Computed values

We ran GGA-PBE on HfZr2TiN4 (Pmm2, No. 25) (Pmm2 order with 46% unlike pairs) (remark: doubtful) and found that its energy measured from that of the Pmm2 ordering with an unlike-pair fraction of 62% is -10.12 meV atom⁻¹.